r2SCAN predicts that Ga2Fe9Ge3Te8 in P-6m2, hexagonal has a volume per atom of 22.3 Å³/atom.
HSE06 predicts that MgNa2SiS4 in C2/c, monoclinic has a calculated band gap of 3.88 eV.
r²SCAN with independent particles and HSEsol's gap predicts that Ge15Si3Se28S8 in P222, orthorhombic (gap: own, wavelength: 589, thickness: 500) has a polarization anisotropy of the absorption onset of 0.08 eV, an absorption coefficient at 589 nm of 0.00 per μm, a theoretical maximum solar cell efficiency for a film 500 nm thick of 17.0 % and an independent-particle electronic dielectric constant of 4.17.
a photodiode's simulation (drift-diffusion, with HSE06's gap and AMSET on r²SCAN's bands) predicts that SnMgAsP in Cc, monoclinic has a saturation photocurrent density of 8864.5 A/cm² and a quantum efficiency η at λ = 470 nm of 100 %.
r²SCAN+rVV10 predicts that NbAu3Te4 in P2/m, monoclinic has a volume per atom of 26.2 Å³/atom.
Boltzmann equation in r²SCAN predicts that cubic pyrochlore Y2Ge2O7 (temperature: 300) has an average κL at room temperature (BTE, r2SCAN) of 7.64 W/m-K, a minimum principal component of κph(300 K) from the BTE at the r²SCAN level of 7.64 W/m-K, a κL anisotropy (max/min) at room temperature from the r²SCAN phonon BTE of 1.00, a mean phonon Γ/ω at room temperature (r2SCAN BTE) of 2.31 % and an off-diagonal share of the lattice thermal conductivity at room temperature from r2SCAN Boltzmann transport of 7.69 %.
r2SCAN predicts that ScAlB4 in P6/mmm has an enthalpy of formation of -0.48 eV/atom.
r2SCAN gives CrLiTe2 in I41/amd, tetragonal a total magnetic moment per atom of 0.77 Bohr magnetons per atom.
r²SCAN+rVV10 predicts that the (130) surface plane of SF7B in Cmc21, orthorhombic has a surface energy γ of 0.18 J m⁻².
r²SCAN+rVV10 predicts that GeTe in Pnma, orthorhombic has a crystallographic density Dx of 5.87 g/cm^3, an energy above the convex hull of competing phases of 57 meV/atom and a cohesive energy per atom of 3.29 eV/atom. Measurements on GeTe (R3m) find a density of 6.14 g/cm³ and a cohesive energy of 589 kJ/mol (heats of formation).
HSE06 predicts that tolbachite (CuCl2) in C2/m has a calculated Eg (direct) of 2.97 eV.
HSE06+D3 predicts that SnTe2S8O18F6 in P-1, triclinic has a total magnetic moment per atom of 0.00 Bohr magnetons per atom.